Computed values

Q: What does r²SCAN+rVV10 give for Ag2InSbO6 [#2]?
A: The net magnetization is 0.00 μ_B/atom.

Task: estimate the r²SCAN result for SrCaSc2O5 [#26] (no spin).
Answer: theoretical density 4.21 g cm⁻³ and E_coh 6.41 eV atom⁻¹

Task: estimate the r²SCAN+rVV10 result for PbRuTeO6 [#163].
Answer: theoretical density 6.98 g cm⁻³, energy relative to competing phases 26 meV per atom and E_coh 4.50 eV atom⁻¹

Task: estimate the r²SCAN result for Ba2SnMo2N4 [P-1] (remark: the magnetic order is undecided).
Answer: largest local moment 0.19 Bohr magnetons, spontaneous magnetization 0.03 T, modulus of the electron spin polarization P(EF) 32 % and energy by which FM order is favored over the best competing order 1 meV per magnetic atom

Task: estimate the r²SCAN result for Ba2HfOS3 [Immm].
Answer: volume 24.2 Å^3/atom

Task: estimate the r²SCAN result for the (010) surface plane of Pt2In3Al2 [#71].
Answer: electron work function 4.17 eV

Task: estimate the r²SCAN+U result for ScV3O6 [#1].
Answer: theoretical density 4.64 g cm⁻³ and energy relative to competing phases 24 meV per atom

Q: What does r²SCAN give for TiSi2 [#139]?
A: The theoretical density is 4.09 g cm⁻³, the E_coh is 4.99 eV atom⁻¹ and the N(EF) is 0.497 per eV per atom.
In the lab, TiSi2 (orthorhombic, Fddd) shows a density of 4150 kg/m³.

Q: What does HSE06 give for AcS2 [#2]?
A: The calculated Eg (direct) is 2.28 eV.

Q: What does r²SCAN+rVV10 give for Be3Bi2P4 [#11]?
A: The theoretical density is 5.50 g cm⁻³, the energy relative to competing phases is 81 meV per atom, the E_coh is 3.65 eV atom⁻¹ and the N(EF) is 0.15 per eV per atom.

Q: What does r²SCAN+rVV10 give for the (100) surface of CaAgBi [Pnma]?
A: The γ_surf is 0.81 J/m2.

Q: What does r²SCAN give for MgVN2 [#13]?
A: The theoretical density is 4.53 g cm⁻³ and the energy relative to competing phases is 27 meV per atom.

Q: What does r²SCAN+rVV10 give for AgAu6Zn2Al [P4/mmm]?
A: The heat of formation is -0.20 eV atom⁻¹.

Task: estimate the r²SCAN result for the (102) surface plane of Mn2Pt2AlSi [#11].
Answer: γ_surf 1.47 J/m2

Q: What does r²SCAN+rVV10 give for AuGaZrO4 [#12]?
A: The volume is 14.1 Å^3/atom.

Q: What does r²SCAN give for Zr2Nb2Al3 [P6/mmm]?
A: The theoretical density is 5.87 g cm⁻³, the E_coh is 5.48 eV atom⁻¹ and the N(EF) is 0.447 per eV per atom.

Task: estimate the r²SCAN+U+rVV10 result for NiCoO3 [#161].
Answer: volume 8.7 Å^3/atom

Q: What does r²SCAN+U give for Cu4SiO6 [#21]?
A: The volume is 10.9 Å^3/atom.

Q: What does r²SCAN give for FeScAlVN4 [#160]?
A: The theoretical density is 4.74 g cm⁻³, the energy relative to competing phases is 162 meV per atom, the E_coh is 5.68 eV atom⁻¹ and the N(EF) is 0.17 per eV per atom.

Q: What does r²SCAN+U give for SrCo3(P2O7)2 [#14]?
A: The theoretical density is 3.97 g cm⁻³ and the energy relative to competing phases is -7 meV per atom.

Task: estimate the r²SCAN+rVV10 result for CdMoTe2 [C2/m].
Answer: net magnetization 0.00 μ_B/atom

Q: What does r²SCAN give for CrRhSn2 [#164]?
A: The heat of formation is -0.16 eV atom⁻¹.

Q: What does r²SCAN+rVV10 give for NbPTe3Se [#1] (remark: the magnetic order is undecided)?
A: The net magnetization is 0.13 μ_B/atom.

Q: What does r²SCAN+U+rVV10 give for FeNb2O7 [P1]?
A: The volume is 13.3 Å^3/atom.